Calculated properties

r2SCAN run on K3RbO2 in P-4m2 finished: mean electron mass = 0.40 m_e